Compound, Symmetry, Method, Result
MgPd5Pt2, Pbam, r2SCAN, mean atoms-in-molecules (AIM) charge on Mg 1.63 e; mean atoms-in-molecules (AIM) charge on Pd -0.13 e; mean atoms-in-molecules (AIM) charge on Pt -0.50 e
YMgAlSe4, Imma, r2SCAN+rVV10, n(Y 4d) per atom summed over filled states 1.8; n(Al 3p) per atom summed over filled states 1.6; n(Se 4p) per atom summed over filled states 4.9; band center ε_4p − E_VBM of occupied Se states -2.01 eV